crystal, symmetry, case, functional, remark, result
gas-phase reaction SiI3N(C(CH3)(NCH(CH3)2))(CH(CH3)2) → SiI2N(C(CH3)(NCH(CH3)2))(CH(CH3)2) + I, -, -, PBE0-D3(BJ), -, "enthalpy change for the reaction at 298 K 247.4 kJ mol⁻¹; ΔrS at 298 K, 1 bar 148 J/(mol K)"
gaseous GaMe3(NHMe2), -, name: (dimethylamine)trimethylgallium, r2SCAN-D4//ωB97X-D3(BJ), not checked against measurements, VIE 8.34 eV; adiabatic IP 7.45 eV
AuAl2, Fm-3m, off-center O on Au's site, LAK + defect scattering theory, not checked against measurements; spin-orbit coupling would change it, specific residual resistivity (dilute limit) 15.1 μΩ cm per at.%
amorphous oxide with a metal composition of In:Ga:Zn = 2:1:1, -, "Ga atom (bonded to 4 O; 3.97 Å from the defect) at an O vacancy holding one H (charge +1; as H on metal; the missing O was bonded to 1 In and 2 Ga; nearest metals In at 1.9 Å, Ga at 2.4 Å, Ga at 2.7 Å, Zn at 3.2 Å and Zn at 3.3 Å)", r²SCAN, "not checked against measurements; a learned potential made the glass; without the cell's charged background, about 0.2 eV higher per unit of positive charge; with the core hole its sign may differ", "ΔEB(Ga 1s, initial state) with respect to the pristine-film Ga average -0.84 eV; Ga 1s binding energy shift in the initial-state approximation, relative to the same atom without the defect -0.49 eV"
CoSi₂ (cobalt silicide), Fm3̄m, Co-site Ru (Ru_{Co}), r²SCAN, -, relaxation volume in a 192-site supercell 7.4 Å^3; separation between the defect atom and its nearest Si neighbour 2.41 Å; QTAIM charge of the Ru defect atom -1.61 e
defect complex of an oxygen vacancy and an added fluorine atom near the a-HfO₂/a-InGa₃Zn₂O₈ heterointerface, -, 6.3 Å into the amorphous InGa3Zn2O8 from interface 1, r²SCAN, one site in one model; a nearby site is lower; a lower state of another sort isn't counted; a lower structure may be missing; includes a wider rearrangement of the stack; not checked against measurements, "dissociation energy for release of a free F atom, EF = E_VBM of a-InGa₃Zn₂O₈ 4.78 eV; energy required to remove the F atom to a free atom, with the Fermi level at midgap of amorphous InGa₃Zn₂O₈ 5.64 eV"
amorphous In-Ga-Zn oxide (In:Ga:Zn = 5:1:3), -, nearest metal to an H on metal at interstitial H (charge -1), HSE06 on r2SCAN geometries, such values missed their lab check; a learned potential made the glass; some sites include a lasting rearrangement of the glass; most sites probably have a lower form, "average magnitude of C_Q(⁶⁷Zn) over 7 such Zn sites 19.4 MHz; smallest magnitude of C_Q = e²qQ/h for ⁶⁷Zn among 7 sites where the species is Zn 8.6 MHz; upper end of the range of ⁶⁷Zn C_Q magnitudes across 7 sites occupied by zinc 33.4 MHz; site-to-site variation in the absolute ⁶⁷Zn quadrupole coupling constant C_Q (1σ, 7 zinc sites) 8.6 MHz; size of the quadrupole coupling C_Q of ⁶⁷Zn (mean over the 3 sites where it's bonded to 3 O and 1 H) 15.5 MHz; size of the quadrupole coupling C_Q of ⁶⁷Zn (mean over the 4 sites where it's bonded to 4 O and 1 H) 22.3 MHz"
amorphous Ga-Zn-O with Ga:Zn = 1:5, -, "Zn atom (neighbours O at 1.91, 1.94, 2.21 and 2.21 Å; nearest metal Zn at 2.81 Å; 2.09 Å from the defect) at an O vacancy (charge +1; the missing O was bonded to 4 Zn; nearest metals Zn at 2.0 Å, Zn at 2.0 Å, Zn at 2.1 Å, Zn at 2.2 Å and Zn at 2.8 Å)", LAK on r2SCAN geometries, a learned potential made the glass; it may ionize in a larger cell; this form is never the stable one in HSE06, s-channel spin population in the atom's projector augmented-wave sphere 0.021 electrons; α minus β p-electron population in the atom's PAW sphere 0.020 electrons; l = 2 spin population in the atom's PAW augmentation sphere 0.012 electrons
"acidic Ga–N hydrolysis (cluster: GaCl₂(H₂O)-NH₂, model for: GaN, etchant: aq. H₃O⁺)", -, "3 further explicit waters, etchant at 1 mol/L, hydrolysis", LC-ωPBE-D3(BJ)/SMD//B3LYP-D4, this method missed its lab check; includes the metal's uptake of water; the metal may hold too few waters, "ΔGRC relative to isolated reactants (T = 25 °C) 15.2 kJ mol⁻¹; Gibbs energy of the transition state relative to the separated reactants (Ga-N breaks and H transfer, 25 °C) 64.2 kJ/mol; G(product complex) − G(separated reactants) at 25 °C 3.4 kJ mol⁻¹"
cubic BAs, -, Ru interstitial defect (Ruᵢ), r2SCAN with HSE06 band edges, a lower state may be missing; such peaks were too low in GaN, luminescence band maximum for radiative capture of an electron by the defect with charge +1 1.06 eV
"a-InGaZnO₄ (low density, 4.75 g/cc)", -, "Ga atom (bonded to 4 O; 3.96 Å from the defect) at an O vacancy holding one H (charge -1; as H on metal; the missing O was bonded to 1 In and 2 Ga; nearest metals Ga at 1.6 Å, Ga at 1.8 Å, In at 2.3 Å, Zn at 3.2 Å and Zn at 3.2 Å)", HSE06 on r2SCAN geometries, "such values missed their lab check; a learned potential made the glass; metals trap two of the electrons, and in HSE06 such forms are almost never as stable as charge +1", ⁷¹Ga quadrupolar coupling constant C_Q 15.3 MHz
the gas-phase dissociation Te2 → Te + Te, -, parent molecule: ditellurium, r2SCAN-D4//ωB97X-D3(BJ), not checked against measurements, bond dissociation energy D_0 2.61 eV
otherwise H-covered GaN(0001) surface at +1.5% biaxial in-plane strain, -, "reaction CH3* + H* → CH4(g) (recombinative desorption) at two neighbouring top atoms (Ga-CH3 and Ga-H), H on three top atoms in four, 1.08 nm² cell", r2SCAN+rVV10, this method missed its lab check on barriers, activation barrier 2.54 eV; activation energy of the reverse reaction starting from the adsorbed products 0.59 eV
Fe(CO)₃⁺ + H + 2e⁻ channel in electron ionization of gaseous FeH(CO)₃, -, -, PBE0-D3(BJ)//ωB97X-D3(BJ), not checked against measurements, thermochemical onset at 0 K 9.56 eV
the aqueous cleavage of the Si-O bond of Si(OH)3-OH by HF with acetic acid, -, "3 further explicit waters, etchant at 1 mol/L, its parts already together, associative path", ωB97M-V/C-PCM//B3LYP-D4, "this method missed its lab check; in ωB97M-V/SMD it lies below a neighboring minimum, so is no barrier from that side", Gibbs free energy of the second transition state (H transfer) relative to the separated reactants at 25 °C 29.1 kJ mol⁻¹
Cu_2 supported on non-terminated Ge(100) with a p(2×2) buckled-dimer structure, -, unreacted with the surface, rev-vdW-DF2, the same calculation in r2SCAN+rVV10 missed its lab check; an atom lies within the surface, energy of the heaped or upright form less the flat-lying form 0.39 eV
amorphous In-Ga-Zn oxide (In:Ga:Zn = 1:2:1), -, "Zn atom (neighbours O at 1.88, 1.92 and 2.00 Å; nearest metal Ga at 3.10 Å; 2.35 Å from the defect) at an O vacancy (charge +1; the missing O was bonded to 1 In, 1 Ga and 1 Zn; nearest metals Ga at 1.9 Å, Zn at 2.3 Å, In at 2.5 Å, Ga at 3.2 Å and Zn at 3.2 Å)", r²SCAN, a learned potential made the glass; this form is never the stable one in HSE06, s-channel spin population in the atom's projector augmented-wave sphere 0.003 electrons; α minus β p-electron population in the atom's PAW sphere 0.003 electrons; l = 2 spin population in the atom's PAW augmentation sphere 0.005 electrons
the gas-phase dissociative electron attachment e⁻ + ClO2F → ClOF + O⁻, -, -, r2SCAN-D4//ωB97X-D3(BJ), not checked against measurements, thermochemical onset at 0 K 1.88 eV
clean tungsten (110) surface, -, "reaction MoF6 → MoF6* (between the inhibitors) at a full inhibitor layer of pyridine (bound by pyridine → C5H4N* + ½ H2; 4.7 per nm²), less one molecule per cell,, 1.48 nm² cell", rev-vdW-DF2//r2SCAN+rVV10, "not checked against measurements; the inhibitors move aside, over an unknown barrier; the top may be a constrained point on the way into the layer", saddle-point energy relative to the isolated reactants -1.74 eV
amorphous oxide with a metal composition of In:Ga:Zn = 3:1:1, -, "O atom (bonded to 2 Ga and 1 Zn; 3.53 Å from the defect) at an O vacancy (charge +2; the missing O was bonded to 2 In and 2 Zn; nearest metals Zn at 2.2 Å, Zn at 2.7 Å, In at 2.9 Å, Ga at 3.1 Å and Ga at 3.1 Å)", r²SCAN, "not checked against measurements; a learned potential made the glass; without the cell's charged background, about 0.2 eV higher per unit of positive charge; with the core hole its sign may differ", "ΔEB(O 1s, initial state) with respect to the pristine-film O average 0.19 eV; O 1s binding energy shift in the initial-state approximation, relative to the same atom without the defect 0.03 eV"
gas-phase reaction VOBr3 → VOBr2 + Br, -, -, PBE0-D3(BJ), -, "r(V-Br), leaving ligand, reactant geometry 2.276 Å; total Mayer-Wiberg bond order to the leaving ligand 1.02; relaxed force constant (1/compliance constant) of the scissile bond 233 N/m; QTAIM charge of the leaving ligand in the reactant -0.42 e; ΔE_elec for dissociation into unrelaxed fragments 290 kJ mol⁻¹"
interstitial H in non-crystalline In-Zn oxide of metal ratio In:Zn = 1:5, -, 150-atom sample no. 1, HISS, "a learned potential made the glass; the activation energy is too high, to judge by measurements", "effective long-range hopping barrier with the deepest site as energy zero, charge +1 1.49 eV"
an adlayer of PF3 on Al/Co-terminated CoAl(110), -, 0.91 nm² cell, rev-vdW-DF2, not checked against measurements, "ΔE_ads per adsorbate (mean, 1.1 nm^-2, negative = exothermic) -1.94 eV; ΔE_ads per adsorbate (mean, 2.2 nm^-2, negative = exothermic) -1.96 eV; ΔE_ads per adsorbate (mean, 3.3 nm^-2, negative = exothermic) -1.95 eV; ΔE_ads per adsorbate (mean, 4.4 nm^-2, negative = exothermic) -1.95 eV; ΔE_ads per adsorbate (mean, 5.5 nm^-2, negative = exothermic) -1.62 eV"
MgO(100) surface without adsorbates, -, "reaction MoO2Cl2 → MoO2Cl* + Cl* (dissociative adsorption), 1.41 nm² cell", HSE06-D3(BJ)//r2SCAN+rVV10, not checked against measurements, binding energy before reaction (negative if bound) -2.01 eV